First-principles data

compound	symmetry	method	remark	bulk over shear modulus	longitudinal sound speed [km/s]	transverse sound speed [km/s]	mean sound speed [km/s]	Debye temperature [K]	minimum lattice thermal conductivity [W/(m K)]
Zr3Ni2Si4	C2/m, no. 12	r2SCAN meta-GGA	metallic, and in good metals electrons carry most of the heat	1.81	6.90	3.89	4.33	518	1.3